{"compound": "MFM capacitor at V = 0 (film: Pca21 Hf0.5Zr0.5O2 (001), both electrodes: ZrB2 (0001) with Zr termination)", "system": "8 cation planes thick, ordered alloy, AlB2-type ZrB2 strained to fit the film, abrupt single-domain model, polarization counted from cubic fluorite, polarized from bottom to top, with one O moved from the film's outermost layer into the electrode at the bottom interface, one per 79 Å², neutral cell, planes counted from the interface that the polarization points away from", "method": "r2SCAN+rVV10", "remark": "not checked against measurements; the film became distorted at an interface", "DOS(EF) of cation plane 1 [per eV per cation]": 0.10, "DOS(EF) of cation plane 2 [per eV per cation]": 0.0068, "DOS(EF) of cation plane 3 [per eV per cation]": 0.00072, "DOS(EF) of cation plane 4 [per eV per cation]": 0.00040, "DOS(EF) of cation plane 5 [per eV per cation]": 0.0020, "DOS(EF) of cation plane 6 [per eV per cation]": 0.031}
{"compound": "rutile (titania)", "system": "Ru-for-Ti substitution, charge 0, spin 1, about D2h symmetry, nucleus: Ti with 6 O at 1.91 to 1.99 Å, 2.93 Å from the atom with the most spin, mean of 2 alike", "method": "HSE", "remark": "hardly checked against measurements for such a metal", "A_iso(⁴⁷Ti) [MHz]": 0.29, "dipolar hyperfine constant T for ⁴⁷Ti (A∥ = a_iso + 2T) [MHz]": -0.18}
{"compound": "clean (110) surface of tungsten", "system": "C atom (bonded to 2 H and 2 C; one of 2 alike) of intact adsorbed (benzene)(1,3-cyclohexadiene)ruthenium, at a coverage of 0.88/nm²", "method": "r2SCAN ΔSCF on r2SCAN+rVV10 geometries", "remark": "not checked against measurements; partly dissociated, with a bond stretched by over 18%", "core-level C 1s binding-energy shift (relative to C bonded to 2 H and 2 C in gaseous Ru(C6H6)(chd), after adding the adsorbate-free surface's work function) [eV]": 0.21, "initial-state part of the C 1s shift (relative to C bonded to 2 H and 2 C in gaseous Ru(C6H6)(chd), after adding the adsorbate-free surface's work function) [eV]": 2.01, "final-state (screening) part of the C 1s shift (relative to C bonded to 2 H and 2 C in gaseous Ru(C6H6)(chd), after adding the adsorbate-free surface's work function) [eV]": -1.80}
{"compound": "Ce-doped wurtzite ZnO with Ce on 2.08% of cation sites and charge-compensating vacancies on 2.08% of cation sites", "system": "stress-free, single Zn46CeO48 special quasirandom structure, collective polarization reversal through the hexagonal-BN-like intermediate", "method": "r2SCAN+rVV10", "remark": "not checked against measurements", "activation barrier for ferroelectric switching [meV per formula unit]": 110.1, "energy difference between the reversed and initial states at fixed dopant positions [meV per formula unit]": -0.1, "half of the polarisation reversal 2P_s along the c-axis [μC cm⁻²]": 88.6}
{"compound": "SiO2 layer on Si(001) (model no. 2)", "system": "Si dangling bond (backed by three Si, a centre of the Pb family) near the interface, 1.2 Å into the Si from interface 2, total charge 0, reaction: Si-H + NH3 → Si-NH2 + H2", "method": "HSE", "remark": "one path at one site in one model; the bonds that change differ from those named; not checked against measurements", "E_rel of the initial state (ref. charge-neutral passivated site alone and free NH3) [eV]": 0.22, "transition-state energy relative to the isolated neutral passivated site and gas-phase NH3 [eV]": 2.19}
{"compound": "zircon-type hafnium orthosilicate", "system": "defect pair of a F-for-O substitution and a Si antisite on the Hf site, charge +2, spin 1/2, about C1 symmetry, nucleus: O with 1 Si at 1.57 Å and 1 Hf at 2.06 Å, 2.55 Å from the atom with the most spin", "method": "DD-PBE0 on HSE06 geometries", "¹⁷O isotropic hyperfine coupling constant [MHz]": -14.5, "electron–nuclear dipolar coupling constant T for ¹⁷O (A∥ = A_iso + 2T) [MHz]": -14.8, "oxygen-17 quadrupole coupling constant (QCC) [MHz]": -3.16, "net spin within the atom's Voronoi cell [electrons]": 0.085}
{"compound": "monoclinic zirconium oxide", "system": "defect pair of a Ti-for-Zr substitution and an O interstitial, charge +1, spin 1/2, about C1 symmetry, nucleus: Zr with 8 O at 2.05 to 2.78 Å, 2.78 Å from the atom with the most spin", "method": "DD-PBE0 on HSE06 geometries", "remark": "the isotropic part lacks core polarization", "axial hyperfine parameter b of ⁹¹Zr (defined by A∥ = a + 2b) [MHz]": -1.76}
{"compound": "gas-phase dissociation HfCl(NMe2)3⁺ → HfCl(NMe2)2 + NMe2⁺ (rearranged)", "method": "ωB97M-V//ωB97X-D3(BJ)", "remark": "not checked against measurements", "ΔE of dissociation at 0 K [eV]": 2.51}
{"compound": "α-cristobalite SiO2(101) with 4.9 single silanols per nm²", "system": "loss peak (mostly the O-H stretch of OH bonded to Si) in the infrared difference spectrum (after less before, reacting groups only, field normal to the surface, 20 cm-1 line width) of the step O-SiMe3* + HfCl4 → O-HfCl3* + SiMe3Cl (earlier: SiMe3(NMe2) binds at O-H and loses NMe2 as HNMe2), 1.6 nm² cell", "method": "r2SCAN+rVV10", "remark": "such values missed their lab check in r2SCAN+rVV10; the product may have lower forms", "ω_harm [cm^-1]": 3794}
{"compound": "AlN(0001) surface with three F atoms per four surface Al atoms", "system": "C atom (bonded to 3 H and N; C-N 1.49 Å) of intact adsorbed HNMe2, at a coverage of 1.00/nm²", "method": "PBEsol ΔSCF on r2SCAN+rVV10 geometries", "remark": "its lab check passed, but had no case like this; the slab has an unscreened polarization field; the slab's own field lowers the top's lines by roughly 0.55 eV against the substrate's; a bond of the surface opens", "C 1s BE (vs. E_vac of the adsorbate-free surface, one-point calibration to experiment) [eV]": 291.64}
{"compound": "Ti substituting for Cu in amorphous Cu50Ta50", "system": "arithmetic mean over sites", "method": "r²SCAN", "remark": "not checked against measurements; a learned potential made the glass; only 1 site gave a value; sites were chosen for an easy hop of the host's atom", "vacancy binding energy, Eb, with a neighbouring Cu vacancy (positive if attractive) [eV]": -0.16}
{"compound": "a-InZnO (In:Zn = 1:2)", "system": "O atom (bonded to 2 In and 2 Zn; 2.54 Å from the defect) at an O vacancy (charge 0; the missing O was bonded to 2 In and 2 Zn; nearest metals Zn at 2.1 Å, Zn at 2.2 Å, In at 2.3 Å, In at 2.6 Å and Zn at 3.3 Å)", "method": "HSE06 on r2SCAN geometries", "remark": "such values missed their lab check; a learned potential made the glass; the sign means little, as η is near 1", "¹⁷O quadrupole coupling C_Q (eQV_zz/h) [MHz]": -3.00}